Calculated properties

Compound; Symmetry; Case; Method; Remark; Theoretical Eg [eV]
boron monoselenide; R-3m; (0001) in-plane biaxial strain of -0.8%; GW (G0W0 from r2SCAN); doubtful: the cell may not be fully relaxed; 2.9